First-principles data

With hybrid DFT (HSE06), we obtain for the Mg-N pair (Mg_Si–N_O) in alpha-quartz silica (charge 0, spin 1/2, about C1 symmetry, nucleus: O with 1 Si at 1.56 Å and 1 Mg at 1.85 Å, 2.85 Å from the atom with the most spin) an isotropic ¹⁷O hyperfine coupling a of -3.21 MHz, an axial ¹⁷O hyperfine coupling b (A∥ = a + 2b) of -2.93 MHz, a quadrupole coupling eQVzz/h of ¹⁷O of -2.42 MHz, a field-gradient asymmetry η of 0.48, a net spin on the atom (in its Voronoi cell) of 0.015 electrons and a net s spin on the atom (in its PAW sphere) of 0.001 electrons.
Calculations on one N2 molecule in a-SiCN:H with 21 at.% H (modeled as Si46N32C26H28) (at the bottleneck of one cell, ring of 9 Si, 4 C and 5 N atoms, centered 1.38 Å from the nearest atom of the unperturbed glass, shortest contact N–H 1.92 Å) with r²SCAN on r²SCAN+rVV10 geometries (remark: not checked against measurements; the glass is a bond-switching model; for the intact gas, which may also react with the glass) yield a barrier to permeation (highest point of the easiest path through the glass, relative to the free gas) of 2.66 eV and a barrier to diffusion (highest point of the easiest path through the glass, relative to the lowest site) of 2.18 eV.
Calculations on the As-vacancy pair (As_Ga–V_Ga) in zinc-blende gallium arsenide (ground-state configuration in each charge state) with DFT (r2SCAN) yield a transition level above valence band (-1/-2) of 0.93 eV, a pressure coefficient of the transition level's height above the valence band (-1/-2) of 28 meV/GPa and a pressure coefficient of the transition level's depth below the conduction band (-1/-2) of 82 meV/GPa.
With r²SCAN+rVV10, we obtain for polar o-ZrO2 with 6.25% of the cations replaced by Ti (film constrained in plane to the (111) net of the polar phase, biaxially strained by +2%, own lowest-energy orientation, alloy modeled by one Zr30Ti2O64 SQS) an effective coordination number of Ti of 5.4, a mean bond length of Ti of 1.978 Å, an effective coordination number of Zr of 6.5, a mean bond length of Zr of 2.146 Å, an effective coordination number of O of 3.2 and a mean bond length of O of 2.133 Å.
With a collision-limit estimate on ωB97M(2)//PBE0-D3(BJ), we obtain for the gas-phase reaction TeMe(NMe2) → TeMe + NMe2 (remark: not checked against measurements; spin-orbit coupling is treated only roughly) a log10 of an upper bound on the high-pressure rate constant in s⁻¹ (200 °C) of -0.9, a log10 of an upper bound on the high-pressure rate constant in s⁻¹ (300 °C) of 2.5 and a log10 of an upper bound on the high-pressure rate constant in s⁻¹ (400 °C) of 4.9.
Calculations on a free-standing 1.26 nm diameter [100] nanowire of WSi2 [I4/mmm] (30 atoms per repeat, as W10Si20, 300 K, current along the wire) with DFT (r2SCAN) (remark: not checked against measurements; another spin state competes) yield a ballistic conductance of 5.50 G₀, a ballistic conductance per cross-sectional area of 0.340 ×10¹⁵ S/m², a ratio to the bulk's ballistic conductance per area of 2.64 and a ratio to the bulk's conductivity (at the same constant relaxation time) of 0.949.
Calculations on the aqueous oxidation of the Si-H bond of Si(OSiH3)3-H (a cluster model of silicon's native oxide) by ClO⁻ (stepwise oxidative pathway, 1 M etchant, 3 added explicit waters) with LC-ωPBE-D3(BJ)/SMD//B3LYP-D4 (remark: this method missed its lab check; the change with temperature is unreliable) yield a log10 of the Eyring rate per bond in s⁻¹ (80 °C, 1 mol/L of etchant) of -2.8.
Calculations on interstitial Fe in monoclinic HfO2 [P21/c] (charge +3, spin 3/2, about Ci symmetry, nucleus: O with 4 Hf at 2.16 to 2.28 Å, 2.58 Å from the atom with the most spin, mean of 2 alike) with PBEsol on HSE06 geometries yield an isotropic ¹⁷O hyperfine coupling a of -5.41 MHz, an axial ¹⁷O hyperfine coupling b (A∥ = a + 2b) of -2.62 MHz, a quadrupole coupling eQVzz/h of ¹⁷O of 1.35 MHz and a net spin on the atom (in its Voronoi cell) of 0.041 electrons.